compound & symmetry & system & method & calculated band gap [eV] \\
\hline
Ta2Mo3 & P4/mmm & (110) surface, 6.7 Å film & r2SCAN+SOC & 0.0 \\
ScZr$_{2}$Zn$_{3}$ & P4/mmm & - & DFT-HSE06 & 0.0 \\
SrLa$_{3}$Zn$_{2}$(101) slab & P4/mmm & 10.9 Å film & HSEsol & 0.0 \\
In$_{3}$BiTe$_{4}$(100) slab & I4/mmm & 6.2 Å film & HISS & 0.0 \\